Simulation summary

| compound | space group | functional | result |
|---|---|---|---|
| rhombohedral Sr3(BO3)2 (strontium orthoborate) | R-3c, #167 | an independent-particle absorption spectrum (r²SCAN+rVV10, shifted to HSE06's gap) | birefringence at 589 nm 0.088; refractive index at 589 nm 1.72; computed height of the onset of absorption above the band gap 0.67 eV |
| NaZn2ScO4 | R-3m | a calculation of effective masses (r²SCAN on HSE06's structure, without spin-orbit coupling) | mean hole mass 1.83 mₑ; density-of-states mass of the electrons 0.35 mₑ; electron mass in the lightest direction 0.32 mₑ; electron mass in the heaviest direction 0.42 mₑ; electrons' distance to the next band at their edge 1.46 eV; density-of-states mass of the holes 3.53 mₑ |
| orthorhombic ZrNiPt2 | Cmcm, #63 | DFT-r2SCAN | energy of formation -0.92 eV per atom |
| CdGaAlTe4 | I-4 | r²SCAN+rVV10 | density-of-states mass of the electrons 0.34 mₑ; electron mass in the lightest direction 0.26 mₑ; electron mass in the heaviest direction 0.41 mₑ; electrons' distance to the next band at their edge 1.02 eV; density-of-states mass of the holes 1.26 mₑ; hole mass in the lightest direction 0.59 mₑ |